At the PBEsol level, ordered W₀.₅Mo₀.₅N (Imm2) (-1% uniaxial strain along [100]) shows a cell volume per atom of 9.8 Å³ per atom. According to PBE, PtCoOSe (R3m) (remark: doubtful) has a D(E) averaged from about 0.2 eV below to about 0.2 eV above E_F of 0.470 states/eV per atom and an average Fermi velocity of 2.846 10⁵ m/s. As measured, ZnS (phase not stated) has a formation enthalpy of -205.6 kJ/mol (298 K). At the PBE+D3 level, 6H-zinc sulfide (started as P63mc (form 2)) shows a formation energy from the elements of -0.90 eV atom⁻¹. According to PBE, an isolated sheet of BiSbTe₃ has an ionisation energy of 5.11 eV.